{"formula": "CoCr2Se3S", "sg": "#8", "xc": "r2SCAN and HSE06", "remark": "signs depend on the cell's orientation", "piezo constant e31 [C/m2]": 0.03, "piezo constant e32 [C/m2]": 0.01, "piezo constant e33 [C/m2]": 0.03, "piezo constant e35 [C/m2]": 0.06}